First-principles data

| Crystal | Case | Theory | Remark | Result |
|---|---|---|---|---|
| aluminum impurity at a Σ13 (320)/[001] symmetric tilt grain boundary in face-centered cubic copper | substituting for Cu, 1.45 solute atoms per nm² | r²SCAN | - | minimum Al-Cu distance 2.67 Å; Bader charge on the aluminum solute 1.34 e; normal expansion relative to the clean grain boundary 0.03 Å |
| Al substituting for Cu at the (112)[1-10] symmetric tilt grain boundary in θ-CuAl2 | 1.21 solute atoms per nm² | r²SCAN | may include another fault beside the boundary; a lower structure may exist | minimum Al-Cu distance 2.41 Å; shortest Al–Al interatomic distance 2.57 Å; normal expansion relative to the clean grain boundary 0.06 Å |